Simulation summary

Q: What does optB88-vdW//r²SCAN+rVV10 give for MoCl5 adsorbed on a full inhibitor layer of (dimethylamino)trimethylsilane (bound by SiMe3(NMe2) + H* → SiC3H9* + C2H7N; 2.8 per nm²) on amorphous SiO$_{2}$ film surface with an areal OH density of 4.1/nm² (supercell area of 1.45 nm²) (remark: not checked against measurements; one patch of a glass that a learned potential made; the slab has a lower form)?
A: The E$_{ads}$ of the molecule (negative = bound) is -0.76 eV.

Q: What does r²SCAN+rVV10 give for one CO2 molecule in Si$_{44}$N$_{62}$H$_{26}$ model of a-SiN:H with 20% hydrogen content (static geometry at the minimum-energy site of one simulation cell, centre 2.26 Å from the closest atom of the guest-free glass, closest contact O···H = 2.23 Å) (remark: the glass is a bond-switching model; for the intact gas, which may also react with the glass)?
A: The highest harmonic vibrational wavenumber of the guest in the rigid glass is 2400 cm⁻¹, the 2nd highest harmonic normal-mode frequency of the gas species with the glass network fixed is 1350 cm⁻¹, the 3rd highest harmonic normal-mode frequency of the gas species with the glass network fixed is 630 cm⁻¹, the harmonic vibrational frequency of the guest's 4th highest mode with the glass atoms frozen is 610 cm⁻¹, the harmonic vibrational frequency of the guest's 5th highest mode with the glass atoms frozen is 120 cm⁻¹ and the harmonic vibrational frequency of the guest's 6th highest mode with the glass atoms frozen is 90 cm⁻¹.

Task: estimate the r²SCAN+rVV10 result for bis(cyclopentadienyl)ruthenium adsorbed on hydroxylated ZrO$_{2}$($\bar{1}$11) in the monoclinic phase, with 4.5 bridging OH/nm² (supercell area of 1.33 nm²) (remark: not checked against measurements).
Answer: E$_{ads}$ of the molecule (negative = bound) -0.89 eV

Task: estimate the PBEsol on HSE06 geometries result for a Cl substitutional in cubic diamond (C) (charge +1, spin 1, about C2v symmetry, nucleus: Cl with 4 C at 1.69 to 2.03 Å, part of the defect, 2.03 Å from the atom with the most spin).
Answer: spin density integrated over the atom's Voronoi cell 0.288 electrons

Task: estimate the DFT-HSE06 result for C on O's site next to interstitial H in monoclinic HfO2 [P21/c] (on the O site with 3 Hf neighbours at a mean 2.08 Å, net spin 0 μB at charge +3 and 1 μB at charge +2, in a metastable form at charge +3) (remark: it has rearranged away from the named sites; one charge is never the lowest (negative U); the host also self-traps holes; such energies were too low in their lab check).
Answer: vertical photoluminescence energy for hole capture at charge +2 0.30 eV

Task: estimate the RPBE//rev-vdW-DF2 result for the reaction MoCp(NH)* → Mo(Cp)* + NH* on Mo/N-terminated β-Mo2N(001).
Answer: activation barrier relative to the adsorbed reactant 1.04 eV

Task: estimate the ωB97M-V/SMD//B3LYP-D4 with no outer waters result for the aqueous conversion of [Fe(C2H3N3)(H2O)5]²⁺ (octahedral, quintet, ligand bound by 1 ring N, protonated at ring N) to [Fe(C2H3N3)(H2O)4]²⁺ (trigonal bipyramidal, quintet, ligand bound by 1 ring N, protonated at ring N) (balanced by liquid water; ligand, in any protonation state: 1,2,4-triazole) (remark: not checked against measurements).
Answer: change in standard Gibbs free energy at 25 °C 24.4 kJ mol⁻¹

Task: estimate the r²SCAN + Boltzmann transport with a constant mean free path result for Ga$_{2}$Au$_{3}$Rb [Pnma] (r2SCAN-relaxed structure, b < c < a) (remark: not checked against measurements).
Answer: Δρ$_{⊥}$/ρ$_{0}$ (orbital, averaged over three axes, Bλ = 100 T·nm) 3.3 %, Δρ$_{⊥}$/ρ$_{0}$ (orbital, averaged over three axes, Bλ = 1000 T·nm) 73 %, relative resistivity change from orbital motion in a longitudinal magnetic field, averaged over three axes at Bℓ = 100 T nm 2.0 % and relative resistivity change from orbital motion in a longitudinal magnetic field, averaged over three axes at Bℓ = 1000 T nm 27 %

Task: estimate the transition-state theory on optB88-vdW//r²SCAN+rVV10 result for the reaction [C2H5O]* + Ru(EtCp)2 → EtCp* + [C2H5O]Ru(EtCp) (Ru(EtCp)2 = bis(ethylcyclopentadienyl)ruthenium) at a full inhibitor layer of ethanol (bound by EtOH → C2H5O* + ½ H2; 5.4 per nm²) on clean Co(0001) (1.47 nm² periodic slab, gas held at 10 Pa) (remark: not checked against measurements; a higher saddle may lie on the way; an inhibitor lifts off the surface, over an unknown barrier; an unconfirmed saddle; with estimated vibrations).
Answer: log10(net TOF / s⁻¹) at 150 °C, without competing reactions -30.7, log10(net TOF / s⁻¹) at 250 °C, without competing reactions -25.1 and log10(net TOF / s⁻¹) at 350 °C, without competing reactions -21.2

Q: What does harmonic transition-state theory on rev-vdW-DF2 give for the reaction SiH4* → SiH3* + H* on Si-terminated NbSi2(10-12) (remark: this method missed its lab check on barriers)?
A: The log10 of the rate constant of the forward reaction in s⁻¹ at 200 °C is 13.0, the log10 of the rate constant of the forward reaction in s⁻¹ at 300 °C is 13.1, the log10 of the rate constant of the forward reaction in s⁻¹ at 400 °C is 13.1, the log₁₀(k_−1/s⁻¹), reverse step, per site with θ = 1 for each reacting adsorbate, T = 300 °C is 8.5 and the log10 of the reactive sticking coefficient at 300 °C is 0.0.

Q: What does PBE0-D3(BJ) on r²SCAN+rVV10 geometries give for the reaction Si-Si + HCl → Si-Cl + H-Si of one molecule with one Si-Si bond in amorphous hydrogenated silicon carbide (a-SiC:H) containing 42 at.% hydrogen (Si$_{40}$C$_{44}$H$_{60}$ model) (at one 2.39 Å bond picked as typical, with the attacked Si bonded to 2 C and 2 Si, and the leaving Si to 1 H, 2 C and 1 Si at angles of 98°, 116° and 116° to the bond) (remark: not checked against measurements; the glass is a bond-switching model)?
A: The insertion energy of the intact molecule from the gas phase to a site beside the bond in the empty glass is 0.06 eV.

Task: estimate the r²SCAN+rVV10//rev-vdW-DF2 result for the reaction C2H4* → CH2CH* + H* on Ir(211) (remark: the same calculation in rev-vdW-DF2 missed its lab check).
Answer: activation barrier relative to the adsorbed reactant 0.19 eV and saddle-point energy with respect to the gaseous reactant -2.07 eV